{"compound": "monoclinic Ga2O3", "system": "substitutional selenium impurity at the oxygen site (SeO), threefold-coordinated O site with two octahedral Ga neighbors, charge state +2, Se relaxed off-site", "method": "HSE06", "shortest Se–O distance among the neighbors of Se and of its initial site [angstrom]": 1.83, "Se–O stretching force constant for the nearest O among the neighbors of Se and of its initial site [eV/Å²]": 16.8, "shortest Se–Ga distance among the neighbors of Se and of its initial site [angstrom]": 2.35, "Se–Ga stretching force constant for the nearest Ga among the neighbors of Se and of its initial site [eV/Å²]": 9.1, "selenium–gallium separation (2nd closest Ga atom neighbouring Se or its initial position) [angstrom]": 2.42, "Se–Ga stretching force constant for the 2nd nearest Ga atom among the neighbors of Se and of its initial site [eV/Å²]": 6.9}